Computed values

MoWSi2 in P4mm / AM05 / calculated band gap: 0.00 eV
VAg2BaS4 in I222 / HSE12 (remark: doubtful) / calculated band gap: 1.05 eV